DFT results

## interstitial fluorine just below the aluminum-terminated (110) surface of Al3Ti, most favorable subsurface site in the top 2.15 Å for the most weakly adsorbed atom at a coverage of 5.7 F atoms per nm² (4 per supercell), the rest left on the surface
rev-vdW-DF2 results
remark: this method missed its lab check on pure metals
energy relative to the F adatom: 1.69 eV

## subsurface F interstitial in NiSi(010) (Ni/Si termination), b < a < c, F adlayer at 5.2 nm⁻² (3/cell), most weakly held adatom, most stable site in the 2.15–4.3 Å depth range, coadsorbed atoms left on the surface
r2SCAN+rVV10 on rescaled rev-vdW-DF2 geometries results
remark: the same calculation in rev-vdW-DF2 missed its lab check on pure metals
energy relative to the F adatom: 4.44 eV